At the rev-vdW-DF2 level, Ge2InGaTe5 (P3m1, no. 156) shows an atomic volume of 28.2 Å³ per atom.

According to DFT-r2SCAN, ordered In0.5Sc0.25Al0.25N (I-4, no. 82) (fixed In2GaAlN4 cell) has a conduction-band effective mass of 0.34 mₑ.

According to DFT-PBE, NiMnHf2 (P4/mmm, no. 123) has a DOS near EF (about ±0.2 eV) of 0.747 states/eV per atom and a mean carrier speed at the Fermi energy of 3.440 10⁵ m/s.

At the DFT-r2SCAN level, forsterite (Mg2SiO4) (at 7.5 gigapascals) shows a calculated bandgap energy of 6.02 eV. Experimentally, Mg2SiO4 (forsterite, Pnma) at ambient pressure has a band gap of 8.4 eV (single crystal).